1. HfO$_{2}$/SiO$_{2}$ bilayer on (110) silicon, Hf atom (bonded to 7 O at 2.04 to 2.67 Å; 3.4 Å from the defect's centre; 2.3 Å into the amorphous HfO2 from the SiO2/HfO2 interface nearest the channel's upper face) at an O vacancy (charge +2; 3.5 Å into the amorphous HfO2 from the SiO2/HfO2 interface nearest the channel's upper face) in a stack: r2SCAN ΔSCF on HSE06 geometries (remark: atoms' shifts narrowly missed their lab check; one small model of the interface; includes a wider rearrangement of the stack; atoms move off their sites; the defect has rebonded away from its first site; without the defect, a final state kept from drawing electrons into an empty level; a final state kept from drawing electrons into an empty level; the frozen core made Hf's shifts 21% too large in test molecules) Hf 4f binding energy shift with respect to the same atom without the defect 0.72 eV
2. monoclinic HfO$_{2}$(001) film on an amorphous SiO$_{2}$ substrate, Hf atom (bonded to 6 O at 1.90 to 2.24 Å and 1 H at 1.94 Å; bonded to the added H; 1.6 Å into the monoclinic HfO2 from the interface) at interstitial H (charge -1; 0.4 Å into the monoclinic HfO2 from the interface) in a stack: HSE06 ΔSCF (remark: atoms' shifts narrowly missed their lab check; one small model of the interface; the frozen core made Hf's shifts 21% too large in test molecules) Hf 4f binding energy shift with respect to the same atom without the defect -0.80 eV
3. sapphire (Al$_{2}$O$_{3}$), vacant oxygen site complexed with a hafnium dopant on an aluminum site, charge -3, atom: Hf with 5 O at 2.10 to 2.35 Å and 3 Al at 2.51 to 2.56 Å, part of the defect: HSE06 ΔSCF on r2SCAN geometries (remark: such values missed their lab check, which had only other elements; the frozen core may make Hf's shifts 10 to 20% too large) Hf 4f core-level binding energy shift relative to substitutional Hf on the Al site in charge state +1 -6.30 eV
4. monoclinic HfO$_{2}$ in P2$_{1}$/c, monoclinic, sulfur dopant on an oxygen site complexed with an indium dopant on a hafnium site, charge +3, on the O site with 4 Hf at 2.14 to 2.25 Å, atom: Hf with 6 O at 1.97 to 2.34 Å and 1 S at 2.67 Å, 2.4 Å from the defect: r2SCAN ΔSCF (remark: such values missed their lab check, which had only other elements; the frozen core may make Hf's shifts 10 to 20% too large) Hf 4f core-electron binding energy shift (ΔCEBE) relative to the pristine lattice 0.39 eV, initial-state Hf 4f binding-energy shift with respect to the pristine crystal 0.48 eV, final-state term of the Hf 4f CLS (referenced to the defect-free bulk) -0.09 eV
5. amorphous HfO2 on amorphous InGaZn4O7, Hf atom (bonded to 5 O at 2.03 to 2.22 Å and 1 N at 2.34 Å; bonded to the added N; 0.4 Å into the amorphous HfO2 from the interface) at an O vacancy with added N (charge +1; 0.2 Å into the amorphous HfO2 from the interface) in a stack: HSE06 ΔSCF (remark: atoms' shifts narrowly missed their lab check; one small model of the interface; the frozen core made Hf's shifts 21% too large in test molecules) Hf 4f binding energy shift with respect to the same atom without the defect 0.14 eV